Calculations on Pb3SSnTe3 in R3m, No. 160 (uniaxial strain ∥ [0001]: +2%, transverse dimensions constant) with HSE06 hybrid DFT yield a lowest ω_opt(Γ) (< 0 if imaginary) of 27.02 cm^-1. Calculations on S2Se4SnZr2 in P3m1, No. 156 (ε_[11-20] = +1.2%, uniaxial) with r²SCAN+D3(BJ) yield a lowest ω_opt(Γ) (< 0 if imaginary) of 21.06 cm^-1. With r2SCAN meta-GGA, we obtain for IrLu2Ni3 in R-3m, No. 166 (lattice parameters set to Sc2IrNi3 values) a lowest ω_opt(Γ) (< 0 if imaginary) of 98.18 cm^-1. With r2SCAN meta-GGA, we obtain for O6RuScSr2 in Fm-3m, No. 225 (remark: not the ground state) a lowest ω_opt(Γ) (< 0 if imaginary) of -128.5 cm^-1.